{"formula": "orthorhombic SrRhBi", "sg": "Pnma, no. 62", "xc": "r2SCAN+rVV10", "average partial charge on strontium by Bader partitioning [e]": 1.33, "average partial charge on rhodium by Bader partitioning [e]": -0.95, "average partial charge on bismuth by Bader partitioning [e]": -0.37}
{"formula": "monoclinic Sr2LaAgSe4", "sg": "P2/m, no. 10", "xc": "r2SCAN+rVV10", "average partial charge on silver by Bader partitioning [e]": 0.42, "average partial charge on strontium by Bader partitioning [e]": 1.49, "average partial charge on lanthanum by Bader partitioning [e]": 1.86, "average partial charge on selenium by Bader partitioning [e]": -1.31}
{"formula": "tetragonal RhPt12In3", "sg": "P4/mmm, no. 123", "xc": "r²SCAN", "average partial charge on rhodium by Bader partitioning [e]": 0.34, "average partial charge on platinum by Bader partitioning [e]": -0.32, "average partial charge on indium by Bader partitioning [e]": 1.15}
{"formula": "orthorhombic NiRuPt14", "sg": "Amm2, no. 38", "xc": "r²SCAN", "average partial charge on nickel by Bader partitioning [e]": 0.54, "average partial charge on ruthenium by Bader partitioning [e]": 0.52, "average partial charge on platinum by Bader partitioning [e]": -0.08}
{"formula": "tetragonal Ac2Au3Al4Ge", "sg": "P-4m2, no. 115", "xc": "r²SCAN", "average partial charge on actinium by Bader partitioning [e]": 1.71, "average partial charge on gold by Bader partitioning [e]": -2.60, "average partial charge on aluminum by Bader partitioning [e]": 1.45, "average partial charge on germanium by Bader partitioning [e]": -1.39}
{"formula": "tetragonal Y2ZrIn3", "sg": "P4/mmm, no. 123", "xc": "r²SCAN", "average partial charge on yttrium by Bader partitioning [e]": 1.28, "average partial charge on zirconium by Bader partitioning [e]": 0.91, "average partial charge on indium by Bader partitioning [e]": -1.16}
{"formula": "monoclinic ZnSnGe2O6", "sg": "C2/c, no. 15", "xc": "r²SCAN", "average partial charge on zinc by Bader partitioning [e]": 1.38, "average partial charge on tin by Bader partitioning [e]": 1.46, "average partial charge on germanium by Bader partitioning [e]": 2.52, "average partial charge on oxygen by Bader partitioning [e]": -1.31}
{"formula": "tetragonal MgAg6Al2", "sg": "P4_2/mnm, no. 136", "xc": "r²SCAN", "average partial charge on magnesium by Bader partitioning [e]": 1.59, "average partial charge on silver by Bader partitioning [e]": -0.57, "average partial charge on aluminum by Bader partitioning [e]": 0.90}
{"formula": "rhombohedral CaLa2Ru", "sg": "R3m, no. 160", "xc": "r²SCAN", "average partial charge on calcium by Bader partitioning [e]": 0.13, "average partial charge on lanthanum by Bader partitioning [e]": 0.82, "average partial charge on ruthenium by Bader partitioning [e]": -1.77}
{"formula": "monoclinic BaSr8", "sg": "C2/m, no. 12", "xc": "r²SCAN", "average partial charge on barium by Bader partitioning [e]": 0.34, "average partial charge on strontium by Bader partitioning [e]": -0.04}
{"formula": "rhombohedral CePaO4", "sg": "R-3m, no. 166", "xc": "r²SCAN", "average partial charge on cerium by Bader partitioning [e]": 2.18, "average partial charge on protactinium by Bader partitioning [e]": 2.96, "average partial charge on oxygen by Bader partitioning [e]": -1.28}
{"formula": "HoFeO3", "sg": "Pnma", "xc": "r2SCAN+U", "average partial charge on holmium by Bader partitioning [e]": 2.20, "average partial charge on iron by Bader partitioning [e]": 1.89, "average partial charge on oxygen by Bader partitioning [e]": -1.36}
{"formula": "monoclinic Ni6ZnAl3", "sg": "P2_1/m, no. 11", "xc": "r²SCAN", "average partial charge on nickel by Bader partitioning [e]": -0.98, "average partial charge on zinc by Bader partitioning [e]": 0.15, "average partial charge on aluminum by Bader partitioning [e]": 1.92}
{"formula": "C18H16O2", "sg": "P21/c", "xc": "r2SCAN+rVV10", "average partial charge on carbon by Bader partitioning [e]": 0.08, "average partial charge on hydrogen by Bader partitioning [e]": 0.06, "average partial charge on oxygen by Bader partitioning [e]": -1.21}
{"formula": "LaSc2MgPd4", "sg": "R-3m", "xc": "r²SCAN", "average partial charge on lanthanum by Bader partitioning [e]": 1.50, "average partial charge on scandium by Bader partitioning [e]": 1.56, "average partial charge on magnesium by Bader partitioning [e]": 1.57, "average partial charge on palladium by Bader partitioning [e]": -1.55}
{"formula": "Bi3Sb", "sg": "Pmm2", "xc": "r2SCAN+rVV10", "average partial charge on bismuth by Bader partitioning [e]": 0.08, "average partial charge on antimony by Bader partitioning [e]": -0.23}
{"formula": "CuSi", "sg": "Pnma", "xc": "r²SCAN", "average partial charge on copper by Bader partitioning [e]": 0.01, "average partial charge on silicon by Bader partitioning [e]": -0.01}
{"formula": "monoclinic CaSeO3", "sg": "P2_1/c, no. 14", "xc": "r2SCAN+rVV10", "average partial charge on calcium by Bader partitioning [e]": 1.64, "average partial charge on selenium by Bader partitioning [e]": 2.06, "average partial charge on oxygen by Bader partitioning [e]": -1.23}
{"formula": "trigonal SrMgPd2Ga2", "sg": "P-3m1, no. 164", "xc": "r²SCAN", "average partial charge on strontium by Bader partitioning [e]": 1.41, "average partial charge on magnesium by Bader partitioning [e]": 1.59, "average partial charge on palladium by Bader partitioning [e]": -1.29, "average partial charge on gallium by Bader partitioning [e]": -0.21}
{"formula": "tetragonal Sr6AgAl", "sg": "I4/mmm, no. 139", "xc": "r²SCAN", "average partial charge on strontium by Bader partitioning [e]": 0.63, "average partial charge on silver by Bader partitioning [e]": -1.66, "average partial charge on aluminum by Bader partitioning [e]": -2.10}
{"formula": "monoclinic Ba8Pd2PtAu", "sg": "P2/m, no. 10", "xc": "r²SCAN", "average partial charge on barium by Bader partitioning [e]": 0.91, "average partial charge on palladium by Bader partitioning [e]": -1.80, "average partial charge on platinum by Bader partitioning [e]": -1.96, "average partial charge on gold by Bader partitioning [e]": -1.73}
{"formula": "orthorhombic Ca5SiO4(AsO4)2", "sg": "P2_12_12_1, no. 19", "xc": "r²SCAN", "average partial charge on calcium by Bader partitioning [e]": 1.64, "average partial charge on silicon by Bader partitioning [e]": 3.29, "average partial charge on arsenic by Bader partitioning [e]": 2.79, "average partial charge on oxygen by Bader partitioning [e]": -1.42}
{"formula": "Sr2CoMoO6", "sg": "P-1", "xc": "r2SCAN+U", "average partial charge on strontium by Bader partitioning [e]": 1.64, "average partial charge on cobalt by Bader partitioning [e]": 1.45, "average partial charge on molybdenum by Bader partitioning [e]": 2.88, "average partial charge on oxygen by Bader partitioning [e]": -1.27}
{"formula": "rhombohedral BaP2TeS8", "sg": "R-3, no. 148", "xc": "r²SCAN", "average partial charge on barium by Bader partitioning [e]": 1.58, "average partial charge on phosphorus by Bader partitioning [e]": 1.60, "average partial charge on tellurium by Bader partitioning [e]": 1.27, "average partial charge on sulfur by Bader partitioning [e]": -0.76}